Relaxed structures from a DFT study of interstitial O near the interface of amorphous HfO2 on monolayer MoS2

They can include metastable forms and reference structures, such as a clean host or a free molecule. Learned potentials proposed many of the starting structures, and made any amorphous part.

A periodic cell (H8Hf46Mo16O97S32), relaxed in r2SCAN+rVV10:
199
Lattice="12.6898 0 0 0 10.9897 0 0 0 19.6023" pbc="T T T"
S 1.411 1.443 1.545
S 7.726 1.444 1.51
S 10.935 1.451 1.539
S 6.142 4.185 1.532
S 9.346 4.17 1.523
S 12.525 4.174 1.534
S 1.418 6.929 1.529
S 7.731 6.931 1.503
S 10.933 6.915 1.487
S 3.003 9.698 1.537
S 9.344 9.712 1.503
S 12.537 9.692 1.493
S 4.557 1.45 1.551
S 2.985 4.186 1.575
S 4.551 6.954 1.566
S 6.146 9.701 1.551
Mo 10.942 8.759 3.028
Mo 2.983 0.528 3.114
Mo 6.155 0.534 3.099
Mo 9.325 0.536 3.066
Mo 12.51 0.512 3.085
Mo 1.401 3.266 3.121
Mo 4.576 3.274 3.116
Mo 7.744 3.276 3.07
Mo 10.928 3.279 3.099
Mo 2.989 6.022 3.118
Mo 6.159 6.024 3.083
Mo 9.331 6.021 3.05
Mo 12.513 6.017 3.075
Mo 1.411 8.764 3.075
Mo 4.576 8.778 3.111
Mo 7.746 8.767 3.057
S 10.896 1.428 4.643
S 7.746 1.453 4.639
S 6.179 4.2 4.645
S 9.326 4.205 4.631
S 7.758 6.945 4.618
S 10.906 6.939 4.594
S 9.352 9.657 4.567
S 12.509 9.655 4.609
S 1.374 1.419 4.655
S 4.574 1.44 4.673
S 2.998 4.19 4.685
S 12.501 4.206 4.658
S 1.396 6.941 4.653
S 4.591 6.94 4.662
S 2.979 9.677 4.661
S 6.183 9.684 4.656
H 9.005 10.107 6.69
H 11.235 7.487 7.039
H 8.988 3.384 7.082
O 2.499 2.025 7.199
O 11.892 10.678 7.327
O 12.057 2.569 7.369
H 6.281 5.397 7.416
O 12.127 7.562 7.401
O 9.127 10.797 7.351
O 6.706 6.267 7.53
Hf 10.698 1.206 7.558
O 1.569 4.738 7.59
O 3.622 6.606 7.561
O 5.311 3.859 7.757
O 4.297 9.743 7.771
O 8.956 2.841 7.889
O 1.895 9.719 7.948
O 5.118 1.074 8.237
Hf 3.58 4.72 8.217
O 10.989 5.06 8.185
Hf 3.07 0.463 8.259
Hf 1.051 2.822 8.347
O 7.544 8.981 8.437
Hf 0.09 5.816 8.52
Hf 12.654 9.307 8.466
Hf 3.261 8.169 8.633
Hf 6.54 2.571 8.686
Hf 5.963 10.213 8.778
O 1.313 7.458 9.065
O 7.441 0.701 9.217
Hf 7.171 7.06 9.226
O 1.131 1.046 9.259
O 9.106 6.511 9.339
O 10.376 0.743 9.447
Hf 9.04 10.082 9.417
Hf 9.591 4.508 9.451
O 10.689 8.912 9.451
O 2.931 3.234 9.554
O 7.475 4.366 9.553
O 5.273 8.027 9.551
O 0.481 4.214 9.873
O 3.687 5.574 10.089
O 3.244 0.082 10.276
O 12.137 6.532 10.387
O 0.525 9.652 10.428
O 5.837 2.553 10.535
O 10.914 3.25 10.489
O 5.862 10.418 10.732
O 3.078 8.242 10.791
O 8.403 8.542 10.839
Hf 10.181 7.39 10.93
O 8.336 2.607 11.139
O 6.533 6.215 11.073
Hf 1.347 0.472 11.182
Hf 0.886 7.828 11.175
Hf 10.062 1.642 11.271
O 10.182 5.381 11.317
Hf 4.628 6.889 11.31
O 8.729 10.949 11.316
Hf 2.901 4.029 11.415
Hf 6.877 1.04 11.528
Hf 6.835 4.165 11.56
Hf 12.105 4.665 11.583
O 12.017 0.932 11.69
Hf 4.117 10.086 11.826
O 1.455 5.482 11.904
O 1.895 2.304 12.027
O 11.633 8.217 12.131
O 4.838 4.349 12.233
O 5.294 8.53 12.505
O 2.259 10.262 12.561
O 4.851 0.644 12.805
Hf 8.203 9.287 12.761
O 0.048 0.785 12.969
O 8.21 4.675 13.036
O 9.241 7.4 12.992
O 1.465 7.911 13.044
O 6.765 2.504 13.134
O 3.699 6.563 13.133
O 9.881 1.698 13.301
O 12.28 3.569 13.303
O 7.24 10.927 13.322
O 9.944 9.809 13.476
O 12.166 6.133 13.634
O 2.728 4.022 13.655
Hf 1.748 6.064 13.977
Hf 1.255 2.521 14.087
Hf 11.049 7.915 14.06
Hf 11.075 0.298 14.245
O 5.997 5.917 14.176
Hf 8.52 3.02 14.288
Hf 4.6 4.428 14.417
Hf 8.03 6.282 14.387
Hf 4.984 7.701 14.362
O 7.156 8.306 14.416
Hf 1.594 9.46 14.399
Hf 5.903 0.9 14.511
O 12.222 9.535 14.63
O 1.759 0.525 14.742
O 3.553 9.096 14.862
O 4.697 2.455 15.115
O 9.968 6.164 15.124
Hf 11.544 4.772 15.162
O 0.9 4.556 15.303
O 12.426 1.741 15.421
O 1.395 7.519 15.382
O 10.173 3.256 15.473
O 7.803 4.513 15.508
O 3.439 5.82 15.452
O 7.514 1.785 15.566
O 5.681 10.307 15.706
O 10.131 0.533 15.896
O 9.838 8.738 15.915
O 2.221 2.594 16.112
O 11.956 6.602 16.341
O 5.236 7.777 16.378
O 7.825 6.908 16.476
O 5.268 4.463 16.577
Hf 7.083 8.881 16.592
O 1.618 9.667 16.665
Hf 1.249 0.719 16.754
Hf 3.884 9.514 16.871
Hf 11.206 2.103 17.09
Hf 4.185 2.46 17.101
Hf 10.132 7.112 17.095
O 11.803 4.119 17.164
Hf 0.797 7.736 17.23
O 8.045 10.522 17.235
O 3.311 0.527 17.341
Hf 1.196 3.987 17.278
Hf 7.171 5.051 17.322
Hf 3.782 5.991 17.43
Hf 10.223 10.172 17.446
O 12.037 0.118 17.467
Hf 7.722 1.549 17.543
O 1.593 5.932 17.82
O 3.054 7.908 17.811
O 5.77 1.586 17.912
O 11.56 8.45 17.949
O 0.508 2.235 18.046
O 3.218 4.012 18.046
O 7.812 3.438 18.163
O 9.145 5.655 18.221
O 5.643 9.386 18.161
O 9.722 1.281 18.25
O 8.902 8.474 18.28
O 5.642 6.07 18.508
H 9.525 4.871 18.634
H 5.858 10.227 18.587
H 5.802 6.899 18.976
H 8.744 8.213 19.193

A periodic cell (H8Hf46Mo16O97S32), relaxed in r2SCAN+rVV10:
199
Lattice="12.6898 0 0 0 10.9897 0 0 0 19.6023" pbc="T T T"
S 1.371 1.407 1.539
S 4.518 1.413 1.543
S 7.688 1.409 1.505
S 10.894 1.415 1.533
S 9.305 4.136 1.515
S 12.485 4.14 1.524
S 6.102 4.15 1.522
S 1.378 6.896 1.52
S 7.691 6.9 1.496
S 10.892 6.884 1.479
S 2.963 9.664 1.529
S 6.107 9.664 1.545
S 9.301 9.678 1.506
S 12.495 9.658 1.487
S 2.944 4.149 1.565
S 4.51 6.918 1.556
Mo 9.29 5.987 3.041
Mo 10.902 8.726 3.025
Mo 2.943 0.493 3.107
Mo 6.115 0.499 3.092
Mo 9.284 0.503 3.064
Mo 12.471 0.478 3.08
Mo 1.361 3.231 3.113
Mo 4.536 3.239 3.106
Mo 7.704 3.242 3.062
Mo 10.888 3.246 3.089
Mo 2.948 5.986 3.107
Mo 6.119 5.989 3.074
Mo 12.473 5.983 3.064
Mo 1.372 8.73 3.067
Mo 4.535 8.742 3.103
Mo 7.704 8.731 3.055
S 7.704 1.42 4.634
S 10.858 1.398 4.634
S 6.138 4.165 4.636
S 9.287 4.171 4.623
S 12.462 4.174 4.647
S 1.357 6.905 4.643
S 7.717 6.907 4.612
S 10.865 6.902 4.584
S 9.311 9.623 4.567
S 12.471 9.619 4.601
S 1.336 1.386 4.651
S 4.534 1.406 4.665
S 2.958 4.155 4.675
S 4.55 6.903 4.652
S 2.94 9.641 4.654
S 6.14 9.649 4.651
H 8.997 10.109 6.679
H 11.213 7.426 7.006
H 8.976 3.402 7.132
O 2.46 1.996 7.216
O 12.047 2.576 7.326
O 11.882 10.665 7.282
O 9.125 10.793 7.346
H 6.283 5.421 7.41
O 12.107 7.503 7.363
Hf 10.704 1.197 7.538
O 6.696 6.293 7.536
O 1.578 4.746 7.591
O 3.635 6.614 7.592
O 5.308 3.86 7.766
O 4.291 9.78 7.807
O 8.915 2.816 7.906
O 1.893 9.76 7.936
Hf 3.081 0.492 8.313
O 5.136 1.077 8.259
Hf 1.025 2.84 8.331
Hf 3.583 4.726 8.251
O 10.989 4.987 8.302
Hf 12.65 9.27 8.395
Hf 0.084 5.804 8.538
O 7.551 8.968 8.465
Hf 3.242 8.198 8.621
Hf 6.565 2.58 8.654
Hf 5.959 10.193 8.835
O 1.3 7.465 9.03
O 7.461 0.665 9.242
Hf 7.188 7.033 9.25
O 0.977 1.109 9.311
O 10.407 0.744 9.431
O 9.105 6.441 9.394
O 10.697 8.867 9.413
Hf 9.076 10.062 9.402
O 2.95 3.205 9.559
O 7.453 4.403 9.553
Hf 9.588 4.414 9.572
O 5.286 8.074 9.561
O 0.552 4.244 9.885
O 3.712 5.554 10.127
O 3.102 0.167 10.327
O 0.515 9.644 10.316
O 12.165 6.54 10.412
O 5.915 2.54 10.515
O 11.071 3.206 10.557
O 3.048 8.275 10.758
O 8.422 8.531 10.837
O 5.735 10.564 10.765
Hf 10.194 7.361 10.931
O 8.514 2.627 11.001
O 6.498 6.224 11.095
Hf 1.147 0.504 11.186
Hf 0.883 7.886 11.165
Hf 10.24 1.59 11.31
Hf 4.612 6.959 11.298
O 8.82 10.922 11.312
Hf 7.047 1.047 11.429
Hf 2.93 3.997 11.431
O 10.229 5.347 11.363
Hf 6.829 4.159 11.552
Hf 12.173 4.684 11.606
O 1.495 5.462 11.929
Hf 4.002 10.174 11.865
O 11.755 0.045 11.962
O 1.905 2.284 12.087
O 11.627 8.252 12.121
O 4.867 4.262 12.271
O 12.223 1.402 12.435
O 5.219 8.598 12.489
O 2.043 10.254 12.505
Hf 8.229 9.291 12.759
O 4.532 0.615 13.042
O 6.838 2.432 13.039
O 8.188 4.671 13.03
O 9.258 7.385 12.981
O 1.503 7.893 13.033
O 3.744 6.547 13.131
O 7.102 10.871 13.184
O 9.764 1.663 13.295
O 12.351 3.635 13.359
O 9.892 9.811 13.576
O 2.758 4.054 13.679
O 12.19 6.176 13.662
Hf 1.767 6.075 13.982
Hf 1.332 2.582 14.127
Hf 11.031 7.955 14.055
Hf 11.147 0.363 14.166
O 6.017 5.951 14.186
Hf 8.523 3.018 14.286
Hf 5.009 7.742 14.338
Hf 4.624 4.477 14.436
Hf 8.05 6.287 14.391
O 7.172 8.315 14.399
Hf 1.587 9.448 14.394
Hf 5.883 0.891 14.454
O 12.235 9.598 14.555
O 1.705 0.535 14.675
O 3.549 9.105 14.838
O 4.77 2.51 15.122
O 9.995 6.183 15.136
Hf 11.571 4.795 15.173
O 0.936 4.581 15.338
O 12.436 1.76 15.353
O 10.194 3.272 15.436
O 1.354 7.534 15.384
O 7.515 1.789 15.543
O 7.812 4.529 15.512
O 3.441 5.856 15.466
O 5.701 10.311 15.68
O 10.168 0.524 15.822
O 9.914 8.717 15.906
O 2.252 2.598 16.1
O 11.985 6.547 16.433
O 5.241 7.803 16.365
O 7.843 6.93 16.475
O 5.281 4.509 16.592
Hf 7.081 8.895 16.586
O 1.631 9.678 16.65
Hf 1.269 0.722 16.718
Hf 3.893 9.521 16.848
Hf 11.221 2.095 17.042
Hf 4.222 2.467 17.09
Hf 10.166 7.112 17.117
O 11.82 4.09 17.164
O 8.069 10.528 17.189
O 3.333 0.535 17.296
Hf 1.217 3.992 17.294
Hf 7.191 5.072 17.327
Hf 0.818 7.734 17.253
O 12.061 0.126 17.416
Hf 3.799 6 17.441
Hf 10.25 10.18 17.383
Hf 7.733 1.554 17.513
O 3.062 7.923 17.803
O 5.786 1.579 17.918
O 1.626 5.93 17.855
O 11.599 8.47 17.949
O 0.538 2.218 18.015
O 3.243 4.005 18.043
O 7.815 3.439 18.147
O 5.648 9.425 18.147
O 9.738 1.287 18.195
O 9.16 5.657 18.228
O 8.939 8.498 18.266
O 5.666 6.104 18.511
H 5.848 10.285 18.546
H 9.535 4.866 18.634
H 5.829 6.925 18.992
H 8.799 8.302 19.198

A periodic cell (H8Hf46Mo16O97S32), relaxed in r2SCAN+rVV10:
199
Lattice="12.6898 0 0 0 10.9897 0 0 0 19.6023" pbc="T T T"
S 1.397 1.439 1.54
S 4.545 1.446 1.548
S 7.714 1.442 1.514
S 10.919 1.448 1.539
S 6.13 4.181 1.531
S 9.329 4.163 1.526
S 12.509 4.169 1.527
S 1.405 6.924 1.516
S 7.713 6.929 1.502
S 10.914 6.911 1.479
S 2.992 9.697 1.528
S 6.134 9.699 1.547
S 9.328 9.717 1.506
S 12.521 9.691 1.484
S 2.973 4.179 1.568
S 4.539 6.95 1.558
Mo 9.313 6.017 3.045
Mo 10.928 8.757 3.021
Mo 2.969 0.524 3.108
Mo 6.141 0.531 3.099
Mo 9.311 0.536 3.071
Mo 12.497 0.509 3.082
Mo 1.387 3.263 3.115
Mo 4.562 3.27 3.113
Mo 7.729 3.273 3.073
Mo 10.916 3.276 3.096
Mo 2.975 6.018 3.107
Mo 6.144 6.022 3.081
Mo 12.5 6.014 3.064
Mo 1.399 8.759 3.061
Mo 4.562 8.774 3.104
Mo 7.731 8.764 3.057
S 7.729 1.45 4.642
S 10.887 1.429 4.642
S 6.161 4.198 4.645
S 9.314 4.204 4.631
S 1.384 6.937 4.639
S 7.743 6.941 4.617
S 10.89 6.935 4.58
S 12.499 9.646 4.595
S 9.34 9.652 4.567
S 1.362 1.417 4.652
S 4.558 1.437 4.67
S 2.982 4.189 4.679
S 12.49 4.208 4.651
S 4.574 6.937 4.655
S 2.963 9.671 4.652
S 6.166 9.679 4.653
H 9.047 10.146 6.661
H 11.305 7.392 6.942
O 2.449 2.034 7.232
H 9.066 3.404 7.168
O 11.9 10.681 7.233
O 12.203 7.47 7.289
O 9.134 10.83 7.335
O 12.041 2.609 7.352
H 6.29 5.427 7.426
Hf 10.724 1.206 7.571
O 1.566 4.765 7.619
O 6.703 6.298 7.552
O 3.637 6.607 7.588
O 5.301 3.865 7.785
O 4.28 9.793 7.784
O 8.984 2.797 7.924
O 1.875 9.766 7.953
O 5.125 1.087 8.25
Hf 3.055 0.502 8.309
Hf 3.573 4.723 8.259
Hf 12.603 9.263 8.346
Hf 1.015 2.86 8.363
O 10.998 5.008 8.389
O 7.52 9.002 8.393
Hf 0.092 5.824 8.585
Hf 3.252 8.207 8.592
Hf 6.563 2.575 8.656
Hf 5.947 10.223 8.818
O 1.311 7.493 9.04
O 10.609 8.742 9.109
O 7.478 0.667 9.235
Hf 7.173 7.1 9.25
O 0.98 1.111 9.305
O 9.047 6.377 9.435
Hf 9.084 10.028 9.355
O 10.472 0.674 9.459
O 2.945 3.191 9.576
O 7.467 4.318 9.561
Hf 9.593 4.356 9.634
O 5.259 8.081 9.556
O 0.558 4.284 9.926
O 3.651 5.556 10.142
O 3.11 0.168 10.312
O 0.347 9.685 10.322
O 5.92 2.508 10.523
O 12.184 6.642 10.477
O 11.111 3.164 10.624
O 3.042 8.286 10.739
O 8.321 8.486 10.749
O 5.735 10.579 10.749
Hf 10.162 7.355 10.839
O 8.556 2.607 11.045
O 6.466 6.19 11.051
Hf 0.967 7.98 11.123
Hf 1.116 0.509 11.19
Hf 4.607 6.942 11.293
O 8.851 10.9 11.299
Hf 7.084 1.027 11.42
Hf 10.31 1.522 11.351
Hf 2.901 3.986 11.434
O 10.242 5.342 11.374
Hf 6.82 4.132 11.541
O 10.623 9.233 11.63
Hf 12.164 4.708 11.665
Hf 4.015 10.185 11.843
O 1.49 5.418 11.981
O 1.759 2.282 12.082
O 12.05 0.751 12.278
O 4.852 4.259 12.26
O 11.622 8.378 12.268
O 2.019 10.18 12.45
O 5.193 8.593 12.452
Hf 8.403 9.3 12.716
O 6.834 2.399 13.04
O 8.169 4.662 13.023
O 9.291 7.38 13.028
O 1.412 7.86 13.031
O 4.503 0.602 13.061
O 3.723 6.571 13.136
O 7.12 10.811 13.146
O 9.786 1.637 13.333
O 12.269 3.577 13.375
O 12.092 6.161 13.588
O 2.769 3.993 13.676
O 9.873 9.824 13.863
Hf 1.796 6.068 13.987
Hf 1.291 2.581 14.129
Hf 11.163 0.336 14.217
O 5.988 5.953 14.174
Hf 8.515 3 14.28
Hf 5.039 7.773 14.314
Hf 10.993 7.904 14.29
Hf 5.911 0.855 14.425
Hf 4.631 4.439 14.435
Hf 8.021 6.277 14.381
O 7.186 8.3 14.378
Hf 1.585 9.436 14.374
O 1.658 0.529 14.65
O 12.245 9.553 14.671
O 3.557 9.132 14.818
O 4.791 2.478 15.127
Hf 11.533 4.783 15.128
O 9.922 6.131 15.204
O 0.902 4.588 15.299
O 12.424 1.768 15.388
O 1.449 7.53 15.376
O 7.527 1.752 15.536
O 10.168 3.268 15.458
O 7.753 4.501 15.495
O 3.418 5.775 15.467
O 5.729 10.289 15.672
O 10.187 0.553 15.911
O 9.841 8.68 16.023
O 2.234 2.598 16.093
O 11.933 6.762 16.195
O 5.234 7.797 16.34
O 7.814 6.905 16.497
O 5.261 4.484 16.603
Hf 7.107 8.882 16.568
O 1.64 9.684 16.646
Hf 1.253 0.727 16.716
Hf 3.904 9.515 16.836
Hf 11.199 2.121 17.074
Hf 4.216 2.466 17.083
O 11.795 4.186 17.142
Hf 10.148 7.077 17.205
Hf 0.817 7.773 17.22
O 8.077 10.51 17.243
O 3.325 0.537 17.28
Hf 1.2 4.011 17.266
Hf 7.167 5.053 17.32
Hf 3.783 5.995 17.427
O 12.072 0.122 17.473
Hf 7.729 1.54 17.512
Hf 10.246 10.197 17.457
O 1.561 5.958 17.81
O 3.066 7.92 17.794
O 5.783 1.587 17.911
O 0.494 2.26 17.999
O 3.205 4.019 18.033
O 11.607 8.409 18.011
O 7.829 3.425 18.131
O 5.661 9.385 18.134
O 9.738 1.288 18.251
O 9.112 5.642 18.288
O 8.94 8.468 18.331
O 5.64 6.096 18.501
H 5.878 10.218 18.576
H 9.447 4.834 18.697
H 5.807 6.937 18.946
H 8.741 8.251 19.247

A periodic cell (H8Hf46Mo16O97S32), relaxed in r2SCAN+rVV10:
199
Lattice="12.6898 0 0 0 10.9897 0 0 0 19.6023" pbc="T T T"
S 1.399 1.435 1.54
S 4.547 1.442 1.548
S 7.716 1.438 1.513
S 10.921 1.444 1.539
S 6.131 4.177 1.53
S 9.331 4.159 1.525
S 12.511 4.165 1.527
S 1.407 6.92 1.516
S 7.715 6.925 1.502
S 10.916 6.908 1.479
S 2.994 9.693 1.527
S 6.136 9.695 1.547
S 9.33 9.713 1.507
S 12.523 9.687 1.484
S 2.974 4.175 1.567
S 4.541 6.945 1.559
Mo 9.315 6.013 3.045
Mo 10.93 8.753 3.021
Mo 2.971 0.52 3.108
Mo 6.143 0.527 3.098
Mo 9.313 0.532 3.071
Mo 12.499 0.505 3.082
Mo 1.389 3.259 3.115
Mo 4.564 3.266 3.112
Mo 7.731 3.268 3.073
Mo 10.918 3.272 3.096
Mo 2.977 6.014 3.107
Mo 6.146 6.017 3.08
Mo 12.502 6.01 3.064
Mo 1.401 8.755 3.061
Mo 4.564 8.77 3.104
Mo 7.733 8.76 3.057
S 7.731 1.446 4.642
S 10.889 1.425 4.642
S 6.163 4.194 4.644
S 9.316 4.199 4.63
S 1.386 6.933 4.639
S 7.745 6.937 4.617
S 10.892 6.93 4.58
S 9.342 9.648 4.567
S 12.501 9.642 4.595
S 1.364 1.413 4.652
S 4.56 1.433 4.67
S 2.984 4.184 4.679
S 12.492 4.204 4.651
S 4.575 6.933 4.655
S 2.965 9.666 4.652
S 6.168 9.675 4.653
H 9.045 10.146 6.661
H 11.304 7.393 6.941
O 2.448 2.035 7.232
H 9.065 3.405 7.168
O 11.9 10.683 7.232
O 12.203 7.471 7.289
O 9.134 10.83 7.335
O 12.04 2.609 7.352
H 6.288 5.428 7.425
Hf 10.723 1.207 7.571
O 1.565 4.766 7.619
O 6.701 6.299 7.552
O 3.636 6.608 7.589
O 5.3 3.866 7.785
O 4.279 9.794 7.784
O 8.983 2.798 7.924
O 1.874 9.767 7.953
Hf 3.054 0.503 8.309
O 5.125 1.088 8.25
Hf 3.572 4.724 8.26
Hf 12.602 9.264 8.346
Hf 1.014 2.862 8.363
O 10.997 5.009 8.388
O 7.519 9.003 8.393
Hf 0.091 5.825 8.585
Hf 3.251 8.208 8.592
Hf 6.562 2.577 8.656
Hf 5.946 10.225 8.818
O 1.31 7.495 9.04
O 10.608 8.743 9.109
O 7.477 0.668 9.235
Hf 7.173 7.101 9.25
O 0.979 1.112 9.305
O 9.047 6.378 9.435
Hf 9.083 10.029 9.355
O 10.471 0.675 9.459
O 2.943 3.192 9.576
O 7.467 4.319 9.56
Hf 9.593 4.358 9.634
O 5.259 8.082 9.556
O 0.556 4.285 9.925
O 3.651 5.557 10.142
O 3.109 0.169 10.312
O 0.346 9.686 10.321
O 5.92 2.509 10.523
O 12.183 6.643 10.477
O 11.11 3.165 10.624
O 3.041 8.287 10.739
O 8.32 8.487 10.749
O 5.734 10.58 10.749
Hf 10.161 7.356 10.839
O 8.555 2.608 11.045
O 6.465 6.191 11.051
Hf 0.966 7.982 11.122
Hf 1.115 0.51 11.19
Hf 4.606 6.944 11.292
O 8.85 10.901 11.298
Hf 7.084 1.028 11.42
Hf 10.309 1.523 11.35
Hf 2.901 3.986 11.435
O 10.241 5.343 11.374
Hf 6.82 4.133 11.541
O 10.621 9.235 11.63
Hf 12.163 4.709 11.665
Hf 4.014 10.187 11.843
O 1.49 5.417 11.981
O 1.759 2.283 12.082
O 12.049 0.752 12.277
O 4.852 4.259 12.261
O 11.622 8.379 12.268
O 2.018 10.181 12.449
O 5.192 8.594 12.452
Hf 8.402 9.3 12.716
O 6.833 2.4 13.041
O 8.168 4.663 13.023
O 9.291 7.381 13.027
O 1.411 7.86 13.03
O 4.503 0.603 13.061
O 3.722 6.571 13.135
O 7.119 10.812 13.145
O 9.785 1.637 13.333
O 12.268 3.577 13.375
O 12.091 6.162 13.588
O 2.769 3.993 13.676
O 9.872 9.824 13.864
Hf 1.796 6.069 13.987
Hf 1.29 2.582 14.128
Hf 11.162 0.336 14.217
O 5.987 5.954 14.174
Hf 8.515 3.001 14.28
Hf 5.037 7.773 14.314
Hf 10.992 7.904 14.29
Hf 5.911 0.855 14.425
Hf 4.631 4.44 14.434
Hf 8.02 6.278 14.381
O 7.185 8.301 14.378
Hf 1.585 9.436 14.374
O 1.657 0.53 14.65
O 12.245 9.554 14.671
O 3.556 9.133 14.817
O 4.79 2.479 15.127
Hf 11.533 4.783 15.128
O 9.922 6.131 15.204
O 0.902 4.589 15.299
O 12.423 1.769 15.388
O 1.449 7.531 15.375
O 7.526 1.753 15.536
O 10.168 3.269 15.458
O 7.752 4.501 15.495
O 3.418 5.776 15.466
O 5.729 10.291 15.673
O 10.187 0.554 15.911
O 9.84 8.681 16.023
O 2.233 2.598 16.093
O 11.933 6.764 16.194
O 5.234 7.797 16.339
O 7.814 6.905 16.497
O 5.261 4.484 16.604
Hf 7.107 8.882 16.568
O 1.64 9.685 16.646
Hf 1.253 0.728 16.715
Hf 3.904 9.516 16.836
Hf 11.198 2.122 17.074
Hf 4.215 2.467 17.083
O 11.794 4.187 17.141
Hf 10.148 7.077 17.205
Hf 0.817 7.774 17.219
O 8.076 10.511 17.244
O 3.325 0.538 17.28
Hf 1.199 4.012 17.266
Hf 7.167 5.054 17.32
Hf 3.783 5.997 17.426
O 12.072 0.123 17.473
Hf 7.729 1.54 17.512
Hf 10.245 10.198 17.457
O 1.56 5.959 17.809
O 3.065 7.921 17.794
O 5.782 1.589 17.912
O 0.494 2.261 17.999
O 3.205 4.021 18.033
O 11.607 8.41 18.011
O 7.83 3.425 18.131
O 5.661 9.382 18.134
O 9.738 1.288 18.251
O 9.112 5.642 18.288
O 8.941 8.468 18.331
O 5.64 6.098 18.5
H 5.88 10.211 18.582
H 9.447 4.835 18.696
H 5.807 6.941 18.942
H 8.742 8.251 19.247
